zinc blende BN, carbon–carbon defect pair (C_N–C_N), charge +1, spin 1/2, about C2v symmetry, nucleus: B with 2 N at 1.51 Å and 2 C at 1.59 Å, 1.59 Å from the atom with the most spin by HSE06 hybrid DFT (remark: in a test radical the isotropic part was over 25% off the all-electron value) → a_iso(¹¹B) -7.81 MHz, dipolar hyperfine coupling T of ¹¹B (A∥ = a_iso + 2T) -2.07 MHz
Cl_Cu at the (112)[1-10] symmetric tilt grain boundary in θ-CuAl2, solute on the Cu site 0.5 Å away from the interface plane, boundary area of 0.83 nm² per solute atom by r2SCAN meta-GGA (remark: not checked against measurements; the solute relaxes over 1 Å off that site) → segregation energy from its most stable form, off the lattice sites beside an empty Cu site, in bulk CuAl2 (negative if bound) -1.48 eV
hydroxylated (001) surface of monoclinic HfO2 with 7.6 bridging OH groups per nm², band of the O-H stretch of weakly hydrogen-bonded OH bonded to two Hf (the lower in wavenumber of 2 such; one mode per cell) at the reacting site after the step O-H* + (O)2HfCl2* → (O)3HfCl* + HCl (earlier: HfCl4 binds at O-H and loses Cl as HCl, then the grafted group loses Cl as HCl to another O-H; one surface proton had also moved), lateral cell size 1.1 nm² by r2SCAN+rVV10 (remark: such values missed their lab check in r2SCAN+rVV10; the product may have lower forms) → harmonic wavenumber 3650 cm^-1, harmonic frequency of the deuterated isotopologue (D replacing H) 2656 cm^-1
β-Si3N4(10-10) with 4.5 NH2/nm² and 4.5 NH/nm², band of the antisymmetric N-H stretch of hydrogen-bonded NH2 bonded to Si (one mode per cell) at the reacting site after the step N-H* + SiMe3(NMe2) → N-SiMe3* + HNMe2, lateral cell size 1.3 nm² by rev-vdW-DF2 (remark: not checked against measurements; the product may have lower forms) → infrared intensity per cell for polarization perpendicular to the surface 7.8 km/mol
C in Fd-3m, substitutional Al solute on the C site at a coherent (111) twin boundary, net charge 0, dopant plus its carrier, as at high doping levels by r2SCAN meta-GGA (remark: not checked against measurements) → E_seg at the site nearest the fault plane, negative for binding -0.291 eV, minimum segregation energy among sites near the fault, negative if attractive -0.366 eV
palladium (100) surface, bare before adsorption, with 19.8 × 10¹⁴ Cl atoms/cm² adsorbed, reaction Cl(g) → Cl(surface), lateral cell area of 1.21 nm² by rev-vdW-DF2//r2SCAN+rVV10 (remark: r2SCAN+rVV10 missed its lab check; a rebuilt layer, which a real surface needn't reach; its electronic state is in doubt; r2SCAN+rVV10's magnetism here may be an artefact) → ΔE_r averaged over coverage from 0 to this value -2.51 eV
4H-CSi in P63mc, copper incorporated on the silicon sublattice (Cu_Si), lattice site of multiplicity 2 and Wyckoff letter b, bonded to 4 C, bond lengths averaging 1.89 Å by HSE06 hybrid DFT (remark: this method missed its lab check on levels) → E_ZPL (hole capture, initial charge -2) 1.86 eV, d_FC (hole capture, initial charge state -2) 0.26 eV, average phonon energy ⟨ħω⟩ for hole trapping at a defect of charge -2 87 meV, S (Huang–Rhys, lower bound) for h⁺ capture at q = -2 3.0, classical hole capture barrier from the configuration coordinate diagram (initial charge -2) 2.45 eV, luminescence band maximum for radiative capture of a hole by the defect with charge -2 1.60 eV
short-circuited TiN(111)/AlN(0001)/TiN(111) capacitor with a wurtzite film and Ti-terminated electrodes, 8 cation planes thick, rock-salt TiN strained to fit the film, abrupt single-domain model, with 2/3 N added for each outermost cation at its top interface, polarized toward the top interface by PBEsol with a finer k-mesh on r2SCAN+rVV10 geometries (remark: not checked against measurements; includes any change in the interface's reconstruction) → nitrogen addition energy measured from the stoichiometric interface, with an uncorrected N2 reference at 0 K -2.43 eV per N added
OH-terminated amorphous SiO2 (4.1 OH nm⁻²), band of the symmetric Si-Cl stretch of Cl bonded to Si (mixed with the skeletal bend at Si bonded to C, two Cl and O; one mode per cell) at the reacting site before the step O-H* + O-Si(nPr)Cl2* → (O)2Si(nPr)Cl* + HCl (earlier: Si(nPr)Cl3 binds at O-H and loses Cl as HCl), lateral cell size 1.5 nm² by r2SCAN+rVV10 (remark: such values missed their lab check in r2SCAN+rVV10; one small patch, and a learned potential made the glass; less sure, as it couples to atoms that were held) → harmonic wavenumber 507 cm^-1, harmonic frequency of the deuterated isotopologue (D replacing H) 486 cm^-1
GaInO4Zn in R3m, lead incorporated on the gallium sublattice (Pb_Ga), ordered cell, q = +1, no phonon-electron scattering, n_def = 1e20 cm⁻³, isotropic average by PBEsol (partly with r2SCAN force constants) + T-matrix and Boltzmann transport (remark: the same calculation in r2SCAN missed its lab check on dopants that give free carriers; the defect's scattering is probably a little low; the real, disordered material conducts heat much less well) → lattice thermal conductivity at 300 K with a boundary scattering length of 20 nm 4.58 W/m·K, lattice thermal conductivity at 300 K with a boundary scattering length of 100 nm 7.39 W/m·K, lattice thermal conductivity at 300 K with a boundary scattering length of 1000 nm 11.9 W/m·K
HF attack on a Ge(OH)F2-OSiH3 cluster representing oxidized SiGe with Ge–O bond rupture in aqueous medium, 3 extra explicit H2O, [etchant] = 1 M, associative pathway by r2SCAN-D4/SMD//B3LYP-D4 (remark: this method missed its lab check; another path, with a much lower barrier, may be taken instead) → Δ‡G at 25 °C (greatest increase from the reactants or any preceding local minimum) 41.0 kJ/mol, log10 of the pseudo-first-order Eyring rate constant per bond in s⁻¹ at 25 °C and 1 mol/L etchant 5.6
clean MgO(100) surface, ligand transfer O* + WOF4 → O-WOF3* + F*, which hands F to a top Mg atom (originally bonded to 5 O), lateral cell area of 1.41 nm² by r2SCAN+rVV10 → change in zero-point energy on adsorption, before reaction 0.03 eV, difference in zero-point vibrational energy between the product and the separated reactants 0.02 eV
H-terminated GaN(000-1), neutral Be atom on Ga's site, 3/4 ML H, 1.05 nm² supercell by rev-vdW-DF2//r2SCAN+rVV10 (remark: r2SCAN+rVV10 missed its lab check; may include the trapping of the dopant's carrier; the polar slab has an unscreened field) → subsurface segregation energy from layer 6 to layer 2, negative if favored -0.63 eV, E(layer 4) − E(layer 6) 0.00 eV
one additional Ni atom in an amorphous SiO2 network carrying one OH group per six Si atoms, net charge 0, mean of per-cell minimum-energy sites by PBEsol on r2SCAN geometries (remark: not checked against measurements; the glass is a bond-switching model; the glass settled further in some cells) → dissolution energy relative to bulk Ni 3.34 eV, E_sol vs. isolated Ni atom -2.12 eV
amorphous indium gallium zinc oxide with an atomic ratio of In:Ga:Zn = 1:3:2, Ga atom (bonded to 4 O; to 5 O without the defect; 3.29 Å from the defect) at an O vacancy (charge 0; the missing O was bonded to 2 In, 1 Ga and 1 Zn; nearest metals In at 1.8 Å, Zn at 1.9 Å, In at 2.3 Å, Zn at 3.2 Å and Ga at 3.2 Å) by HSE06 on r2SCAN geometries (remark: such values missed their lab check; a learned potential made the glass; includes a lasting rearrangement of the glass) → ⁷¹Ga quadrupolar coupling constant C_Q 14.0 MHz
splitting of surface-bound SiCl3CH2CHCH2 into surface-bound SiCl2CH2CHCH2 and one chlorine adatom on the nickel/silicon-terminated (010) face of NiSi (b the shortest axis, c the longest) by r2SCAN+rVV10//rev-vdW-DF2 (remark: the same calculation in rev-vdW-DF2 missed its lab check; the saddle is mainly another motion than the bond's breaking) → activation energy from the adsorbed reactant 0.52 eV, transition-state level on the energy profile, with the gas-phase reactant as zero -1.98 eV
tetragonal SrTiO3 in I4/mcm, Ru on Ti's site, charge 0, spin 1, about C1 symmetry, nucleus: Ti with 6 O at 1.87 to 2.04 Å, 3.92 Å from the atom with the most spin by DD-PBE0 on HSE06 geometries (remark: some of the distortion may be the host's own) → Voronoi atomic spin population ρ 0.008 electrons
a single Cu adatom on Au(100) by r2SCAN+rVV10 (remark: this method missed its lab check on metal adatoms) → energy of adsorption from the free atom (negative for stable adsorption) -3.642 eV
bare Ru(0001) surface, C atom (bonded to 2 H, C and Si) of intact adsorbed (3-aminopropyl)triethoxysilane, θ = 0.63 nm⁻² by r2SCAN on r2SCAN+rVV10 geometries → Bader charge on C in the ground state -0.81 e, Bader charge of C with the core hole (hole charge included) -1.45 e, increase in the adsorbate's Bader electron population with the core hole (an overestimate of the charge transfer) 0.50
Co in Fm-3m, atomic Cl_ads on the (111) face, surface: vicinal (332) (unreconstructed), step: B (close-packed, triangular microfacet), terrace width: 11.3 Å, coverage: 1 Cl/7.3 Å of step, site: mid-terrace fcc hollow, coordination: 3 Co_terrace by DFT (PBEsol) (remark: converged only to about 0.04 eV) → ΔΦ relative to the clean surface -0.13 eV
monoclinic O2Zr in P21/c, carbon incorporated on the oxygen sublattice (C_O), on O bonded to 3 Zr at 2.09 Å on average, magnetization 2 μB per cell at charge +2 and 1 μB per cell at charge +1, not the lowest-energy form at charge +2 by HSE06 + one-dimensional multiphonon theory (remark: one charge is never the lowest (negative U); other routes probably dominate; such values missed their lab check badly, and real capture can be far faster) → direct nonradiative multiphonon electron capture cross section at T = 300 K, initial charge state +2 2.9e-20 cm², direct nonradiative multiphonon electron capture cross section at T = 150 K, initial charge state +2 8e-21 cm², direct nonradiative multiphonon electron capture cross section at T = 450 K, initial charge state +2 1.6e-19 cm², nonradiative electron capture coefficient at 300 K, direct multiphonon emission, for a center initially in charge state +2 1.9e-13 cm³/s, E_σ for electron capture near 300 K, initial charge state q = +2 0.09 eV
oxidation by aqueous H2O2 of the Si–H bond in SiGe modeled as a SiH(GeH3)(OH)–H cluster, stepwise oxidation mechanism, 3 additional explicit waters, etchant concentration 1 mol/L by PBE0-D3(BJ)/SMD//B3LYP-D4 (remark: this method missed its lab check; the change with temperature is unreliable) → log10 of the pseudo-first-order Eyring rate constant per bond in s⁻¹ at 80 °C and 1 mol/L etchant -4.6
F_O in amorphous In-Ga-Zn-O (In:Ga:Zn = 2:1:3), O site, first shell in the undefected cell: 2 Zn at 1.98, 2.02 Å + 2 In at 2.07, 2.23 Å by HSE06 hybrid DFT (remark: a learned potential made the glass; not checked against measurements; one site in one model) → Fermi level, counted upwards from the conduction band minimum, at which the ion takes two electrons and parts into a neutral O vacancy and a distant ion (charge +1) 0.34 eV
θ-Al2O3 in C2/m, Hf on Al's site next to Mg on Al's site, in its lowest form at each charge by DD-r2SCAN (remark: the supercell may bias an open shell's anisotropy; not checked against measurements) → P_min (q = +1, E_F at VBM), lowest principal value of the elastic dipole tensor P_ij (P > 0 for expansion) 18.7 eV, elastic dipole P_mid (intermediate eigenvalue, positive for outward expansion of the crystal), charge +1, E_F = VBM 24.8 eV, largest elastic dipole eigenvalue at charge +1, Fermi energy at the valence-band maximum (positive if the lattice expands) 27.3 eV